DFT results

We ran r2SCAN ΔSCF on r2SCAN+rVV10 geometries on a Cr atom (in C5CrO5; bonded to 5 C, and to O of the surface) of the adsorbed product of the step Cr(CO)6 → Cr(CO)5* + CO on OH-terminated m-HfO2(-111) (terminal OH: 2.3 nm⁻², bridging OH: 2.3 nm⁻²) (at a coverage of 0.76/nm²) (remark: not checked against measurements; the product may have lower forms; less sure for a transition metal in a compound) and found that its Cr 2p3/2 binding energy shift relative to Cr bonded to 6 C in gas-phase Cr(CO)6 is -1.32 eV, its Cr 2p3/2 initial-state shift vs. Cr bound to 6 C in Cr(CO)6(g) is -0.32 eV and its Cr 2p3/2 final-state shift (screening part only) vs. Cr bonded to 6 C in Cr(CO)6(g) is -1.00 eV.